rev-vdW-DF2//r2SCAN+rVV10 run on otherwise clean GaN(10-10), reaction Al(CH3)3(g) + NH2* → NH(Al(CH3)2)* + CH4(g) (exchange with a surface group; the two bonds swap partners) at a surface Ga atom, a neighbouring N bears H, 1.32 nm² cell (remark: not checked against measurements) finished: adsorption energy before reaction (negative if bound) = -2.06 eV, reaction energy (from the separated reactants to the separated products) = -1.68 eV, reaction energy (from the separated reactants to the adsorbed products, before desorption) = -1.76 eV, desorption energy of the gaseous product = 0.09 eV